DFT results

Crystal	Space group	Method	Remark	Result
AgGaSiSe4	I-4	r2SCAN and r2SCAN+rVV10	signs depend on the cell's orientation	ions' part of the Pockels coefficient (r41) -1.17 pm/V; ions' part of the Pockels coefficient (r63) -0.45 pm/V; ions' part of the Pockels coefficient (r13) 0.06 pm/V; ions' part of the Pockels coefficient (r51) -0.09 pm/V
InNb3O9 (indium niobium oxide)	P21	r²SCAN	signs depend on the cell's orientation	ions' part of the Pockels coefficient (r22) 14.3 pm/V; ions' part of the Pockels coefficient (r43) -6.49 pm/V; ions' part of the Pockels coefficient (r12) 4.73 pm/V; ions' part of the Pockels coefficient (r32) 3.10 pm/V; ions' part of the Pockels coefficient (r61) -1.50 pm/V; ions' part of the Pockels coefficient (r63) -1.28 pm/V
γ-In2Se3	P61	r2SCAN and r2SCAN+rVV10	signs depend on the cell's orientation	ions' part of the Pockels coefficient (r33) 1.68 pm/V; ions' part of the Pockels coefficient (r13) -1.41 pm/V; ions' part of the Pockels coefficient (r51) -0.18 pm/V; ions' part of the Pockels coefficient (r41) 0.04 pm/V
strontium orthogermanate (Sr2GeO4)	Pna21	r²SCAN	signs depend on the cell's orientation	ions' part of the Pockels coefficient (r33) 0.51 pm/V; ions' part of the Pockels coefficient (r13) -0.37 pm/V; ions' part of the Pockels coefficient (r42) -0.18 pm/V; ions' part of the Pockels coefficient (r23) -0.14 pm/V; ions' part of the Pockels coefficient (r51) 0.05 pm/V
ZnIn2Te3Se	P1	r2SCAN and r2SCAN+rVV10	signs depend on the cell's orientation	ions' part of the Pockels coefficient (r63) 0.92 pm/V; ions' part of the Pockels coefficient (r52) 0.35 pm/V; ions' part of the Pockels coefficient (r41) 0.22 pm/V; ions' part of the Pockels coefficient (r13) -0.54 pm/V; ions' part of the Pockels coefficient (r53) -0.49 pm/V; ions' part of the Pockels coefficient (r51) -0.04 pm/V
CuBO2	I-42d	r²SCAN	signs depend on the cell's orientation	ions' part of the Pockels coefficient (r63) 3.93 pm/V; ions' part of the Pockels coefficient (r41) 0.77 pm/V
δ-bismuth triborate	-	r²SCAN	signs depend on the cell's orientation	ions' part of the Pockels coefficient (r33) -8.12 pm/V; ions' part of the Pockels coefficient (r13) -3.98 pm/V; ions' part of the Pockels coefficient (r23) -3.32 pm/V; ions' part of the Pockels coefficient (r51) -0.95 pm/V; ions' part of the Pockels coefficient (r42) -0.67 pm/V
Sr3As4 (strontium arsenide)	Fdd2	r2SCAN and r2SCAN+rVV10	signs depend on the cell's orientation	ions' part of the Pockels coefficient (r33) -1.91 pm/V; ions' part of the Pockels coefficient (r42) -2.06 pm/V; ions' part of the Pockels coefficient (r51) -1.61 pm/V; ions' part of the Pockels coefficient (r23) -0.85 pm/V; ions' part of the Pockels coefficient (r13) -0.64 pm/V
Ca2LaNbO6 (calcium lanthanum niobium oxide)	R3	r²SCAN	signs depend on the cell's orientation	ions' part of the Pockels coefficient (r33) 10.4 pm/V; ions' part of the Pockels coefficient (r51) 2.33 pm/V; ions' part of the Pockels coefficient (r22) -1.44 pm/V; ions' part of the Pockels coefficient (r13) 1.66 pm/V; ions' part of the Pockels coefficient (r11) 1.03 pm/V; ions' part of the Pockels coefficient (r41) 1.00 pm/V
silver(III) oxide (Ag2O3)	Fdd2	r²SCAN	signs depend on the cell's orientation	ions' part of the Pockels coefficient (r33) 1.29 pm/V; ions' part of the Pockels coefficient (r51) 0.79 pm/V; ions' part of the Pockels coefficient (r42) 0.18 pm/V; ions' part of the Pockels coefficient (r23) 0.35 pm/V; ions' part of the Pockels coefficient (r13) 0.55 pm/V
lithium gallate (LiGaO2)	Pna21	r²SCAN	signs depend on the cell's orientation	ions' part of the Pockels coefficient (r33) -1.20 pm/V; ions' part of the Pockels coefficient (r23) 0.45 pm/V; ions' part of the Pockels coefficient (r42) 0.42 pm/V; ions' part of the Pockels coefficient (r13) 0.49 pm/V; ions' part of the Pockels coefficient (r51) 0.34 pm/V
Sr4OI6	P63mc	r2SCAN and r2SCAN+rVV10	signs depend on the cell's orientation	ions' part of the Pockels coefficient (r51) -0.54 pm/V; ions' part of the Pockels coefficient (r13) -0.12 pm/V; ions' part of the Pockels coefficient (r33) -0.27 pm/V
cadmium sulfide (CdS)	R3m	r2SCAN and r2SCAN+rVV10	signs depend on the cell's orientation	ions' part of the Pockels coefficient (r33) -1.33 pm/V; ions' part of the Pockels coefficient (r13) 0.66 pm/V; ions' part of the Pockels coefficient (r51) 0.64 pm/V; ions' part of the Pockels coefficient (r22) 0.46 pm/V
IrAsS	Pca21	r²SCAN	signs depend on the cell's orientation	ions' part of the Pockels coefficient (r33) 0.16 pm/V; ions' part of the Pockels coefficient (r23) 0.03 pm/V; ions' part of the Pockels coefficient (r42) -0.03 pm/V; ions' part of the Pockels coefficient (r13) 0.03 pm/V; ions' part of the Pockels coefficient (r51) 0.01 pm/V
C4H14Cl2NO8Sm	P21	r2SCAN and r2SCAN+rVV10	signs depend on the cell's orientation	ions' part of the Pockels coefficient (r22) -0.74 pm/V; ions' part of the Pockels coefficient (r61) 0.49 pm/V; ions' part of the Pockels coefficient (r63) 0.34 pm/V; ions' part of the Pockels coefficient (r43) -0.15 pm/V; ions' part of the Pockels coefficient (r32) 0.46 pm/V; ions' part of the Pockels coefficient (r52) 0.10 pm/V
strontium aluminate (SrAl2O4)	C2	r²SCAN	signs depend on the cell's orientation	ions' part of the Pockels coefficient (r43) -1.10 pm/V; ions' part of the Pockels coefficient (r22) -1.14 pm/V; ions' part of the Pockels coefficient (r32) -0.74 pm/V; ions' part of the Pockels coefficient (r12) -0.61 pm/V; ions' part of the Pockels coefficient (r41) 0.44 pm/V; ions' part of the Pockels coefficient (r63) 0.34 pm/V
ScAl7N8	Cm	r²SCAN	signs depend on the cell's orientation	ions' part of the Pockels coefficient (r11) 1.28 pm/V; ions' part of the Pockels coefficient (r23) -0.35 pm/V; ions' part of the Pockels coefficient (r42) -0.35 pm/V; ions' part of the Pockels coefficient (r33) 0.34 pm/V; ions' part of the Pockels coefficient (r21) -0.50 pm/V; ions' part of the Pockels coefficient (r31) -0.47 pm/V
C8H4O4Sn	C2	r2SCAN and r2SCAN+rVV10	signs depend on the cell's orientation	ions' part of the Pockels coefficient (r61) 2.61 pm/V; ions' part of the Pockels coefficient (r41) -1.42 pm/V; ions' part of the Pockels coefficient (r12) 0.70 pm/V; ions' part of the Pockels coefficient (r52) -0.76 pm/V; ions' part of the Pockels coefficient (r32) 0.30 pm/V; ions' part of the Pockels coefficient (r43) 0.45 pm/V
WMo2Se4S2	P3m1	r2SCAN and r2SCAN+rVV10	signs depend on the cell's orientation	ions' part of the Pockels coefficient (r33) 0.00 pm/V; ions' part of the Pockels coefficient (r22) 0.01 pm/V; ions' part of the Pockels coefficient (r51) 0.04 pm/V; ions' part of the Pockels coefficient (r13) 0.00 pm/V
La3WO6(BO3)	P63	r²SCAN	signs depend on the cell's orientation	ions' part of the Pockels coefficient (r33) 2.88 pm/V; ions' part of the Pockels coefficient (r13) -0.26 pm/V; ions' part of the Pockels coefficient (r51) -0.13 pm/V; ions' part of the Pockels coefficient (r41) 0.14 pm/V
PZT 50/50 (Pb2ZrTiO6)	Cm	r²SCAN	signs depend on the cell's orientation	ions' part of the Pockels coefficient (r53) 24.0 pm/V; ions' part of the Pockels coefficient (r33) -11.7 pm/V; ions' part of the Pockels coefficient (r11) 8.75 pm/V; ions' part of the Pockels coefficient (r23) -7.56 pm/V; ions' part of the Pockels coefficient (r13) 5.16 pm/V; ions' part of the Pockels coefficient (r31) 3.58 pm/V
ZnAlON	Pmc21	r²SCAN	signs depend on the cell's orientation	ions' part of the Pockels coefficient (r13) 1.31 pm/V; ions' part of the Pockels coefficient (r51) 0.53 pm/V; ions' part of the Pockels coefficient (r23) 0.65 pm/V; ions' part of the Pockels coefficient (r33) 0.03 pm/V; ions' part of the Pockels coefficient (r42) 0.23 pm/V
CaLaGa3OS6	P21	r²SCAN	signs depend on the cell's orientation	ions' part of the Pockels coefficient (r41) -0.38 pm/V; ions' part of the Pockels coefficient (r63) -0.27 pm/V; ions' part of the Pockels coefficient (r52) -0.27 pm/V; ions' part of the Pockels coefficient (r32) -0.69 pm/V; ions' part of the Pockels coefficient (r22) -0.43 pm/V; ions' part of the Pockels coefficient (r12) -0.30 pm/V
Na6ZnS4 (sodium zinc sulfide)	P63mc	r²SCAN	signs depend on the cell's orientation	ions' part of the Pockels coefficient (r33) -1.53 pm/V; ions' part of the Pockels coefficient (r13) 0.56 pm/V; ions' part of the Pockels coefficient (r51) 0.24 pm/V
InGe2NbO8	I-4m2	r²SCAN	signs depend on the cell's orientation	ions' part of the Pockels coefficient (r51) -3.73 pm/V; ions' part of the Pockels coefficient (r13) -0.26 pm/V
Cu2MgSiSeS3	Cm	r²SCAN	signs depend on the cell's orientation	ions' part of the Pockels coefficient (r42) 0.62 pm/V; ions' part of the Pockels coefficient (r51) -0.44 pm/V; ions' part of the Pockels coefficient (r33) 0.12 pm/V; ions' part of the Pockels coefficient (r13) 0.03 pm/V; ions' part of the Pockels coefficient (r53) -0.07 pm/V; ions' part of the Pockels coefficient (r23) -0.02 pm/V
SrLaMgTaO6	Pc	r²SCAN	signs depend on the cell's orientation	ions' part of the Pockels coefficient (r42) -3.82 pm/V; ions' part of the Pockels coefficient (r23) -3.69 pm/V; ions' part of the Pockels coefficient (r13) 3.02 pm/V; ions' part of the Pockels coefficient (r51) 2.52 pm/V; ions' part of the Pockels coefficient (r11) -1.38 pm/V; ions' part of the Pockels coefficient (r31) 1.16 pm/V
SrAlGeH	P3m1	r²SCAN	signs depend on the cell's orientation	ions' part of the Pockels coefficient (r33) 0.83 pm/V; ions' part of the Pockels coefficient (r51) 0.82 pm/V; ions' part of the Pockels coefficient (r13) 0.75 pm/V; ions' part of the Pockels coefficient (r22) 0.61 pm/V
chalcopyrite BeSiAs2	I-42d	r²SCAN	signs depend on the cell's orientation	ions' part of the Pockels coefficient (r63) 0.33 pm/V; ions' part of the Pockels coefficient (r41) 0.38 pm/V
GaZrSbO6	P42nm	r²SCAN	signs depend on the cell's orientation	ions' part of the Pockels coefficient (r33) -0.67 pm/V; ions' part of the Pockels coefficient (r13) 0.03 pm/V; ions' part of the Pockels coefficient (r51) -0.06 pm/V
CaZn3F8	Cm	r²SCAN	signs depend on the cell's orientation	ions' part of the Pockels coefficient (r33) 2.06 pm/V; ions' part of the Pockels coefficient (r11) -0.87 pm/V; ions' part of the Pockels coefficient (r53) -0.59 pm/V; ions' part of the Pockels coefficient (r62) 0.47 pm/V; ions' part of the Pockels coefficient (r31) -0.51 pm/V; ions' part of the Pockels coefficient (r51) 0.50 pm/V
La3CuSnSe7 (lanthanum copper tin selenide)	P63	r2SCAN and r2SCAN+rVV10	signs depend on the cell's orientation	ions' part of the Pockels coefficient (r51) -0.10 pm/V; ions' part of the Pockels coefficient (r13) 0.63 pm/V; ions' part of the Pockels coefficient (r41) 0.13 pm/V; ions' part of the Pockels coefficient (r33) -0.90 pm/V